First-principles data

crystal & symmetry & case & functional & γ$_{surf}$ [J m⁻²] \\
\hline
Co5SiB2 & I4/mcm & (213) surface & DFT (r2SCAN) & 2.37 \\
As$_2$Cl & C2/m & (201) surface plane & r2SCAN+rVV10 & 0.23 \\